{"compound": "wurtzite zinc(II) selenide", "system": "bismuth incorporated on the selenium sublattice, sublattice concentration 1/18", "method": "r2SCAN+D3(BJ)", "net spin magnetisation per cell [Bohr magnetons]": 1, "largest on-site spin moment [Bohr magnetons]": 0.215}
{"compound": "In2Al4P5As", "space_group": "P3m1", "system": "tin incorporated on the indium sublattice (site 1 of 2), x_Sn = 25%", "method": "r2SCAN+rVV10", "remark": "doubtful", "net spin magnetisation per cell [Bohr magnetons]": 0.444, "largest on-site spin moment [Bohr magnetons]": 0.108}
{"compound": "CuBS2", "space_group": "I-42d", "system": "Ge substituting for Cu, 1 in 8", "method": "HSE", "remark": "doubtful", "net spin magnetisation per cell [Bohr magnetons]": 0.500, "largest on-site spin moment [Bohr magnetons]": 0.122}
{"compound": "SeO2", "space_group": "Pmc21", "system": "Sb substituting for Se (site 2 of 2), 1 in 8", "method": "MVS", "net spin magnetisation per cell [Bohr magnetons]": 1, "largest on-site spin moment [Bohr magnetons]": 0.271}
{"compound": "Ge6SSe4Te", "space_group": "P3m1", "system": "neutral selenium-on-germanium antisite defect (site 6 of 6), 48-site supercell", "method": "DFT-LDA", "remark": "doubtful", "net spin magnetisation per cell [Bohr magnetons]": 0.184, "largest on-site spin moment [Bohr magnetons]": 0.124}
{"compound": "K2TeI4", "space_group": "I4/mmm", "system": "neutral iodine vacancy, 28-site supercell", "method": "DFT-LDA", "net spin magnetisation per cell [Bohr magnetons]": 1, "largest on-site spin moment [Bohr magnetons]": 0.269}
{"compound": "GaNbO4", "space_group": "I-4", "system": "Hf substituting for Nb, 1 in 4", "method": "GGA-PBEsol", "net spin magnetisation per cell [Bohr magnetons]": 1, "largest on-site spin moment [Bohr magnetons]": 0.165}
{"compound": "RbScTl2Cl6", "space_group": "R3", "system": "cobalt incorporated on the thallium sublattice (site 1 of 2), sublattice concentration 1/6", "method": "BLYP", "net spin magnetisation per cell [Bohr magnetons]": 2, "largest on-site spin moment [Bohr magnetons]": 1.934}
{"compound": "MgCd5Te6", "space_group": "P-4m2", "system": "chlorine incorporated on the tellurium sublattice (site 1 of 3), sublattice concentration 1/12", "method": "r2SCAN+D4", "remark": "doubtful", "net spin magnetisation per cell [Bohr magnetons]": 0.239, "largest on-site spin moment [Bohr magnetons]": 0.016}
{"compound": "Sr2Rh4NiSb3", "space_group": "P-4m2", "system": "neutral strontium-on-rhodium antisite defect (site 3 of 3), 30-site supercell", "method": "r²SCAN", "remark": "doubtful", "net spin magnetisation per cell [Bohr magnetons]": 0.669}
{"compound": "half-Heusler TiPtGe", "system": "bismuth incorporated on the platinum sublattice, x_Bi = 25%", "method": "PBEsol+SOC", "net spin magnetisation per cell [Bohr magnetons]": 3.028, "largest on-site spin moment [Bohr magnetons]": 0.555, "maximum on-site orbital magnetic moment (absolute value) [Bohr magnetons]": 0.009}
{"compound": "MgLaNO", "space_group": "Pmc2_1", "system": "gold incorporated on the magnesium sublattice, sublattice concentration 1/8", "method": "LDA (VWN)", "remark": "doubtful", "net spin magnetisation per cell [Bohr magnetons]": 0.000, "largest on-site spin moment [Bohr magnetons]": 0.000}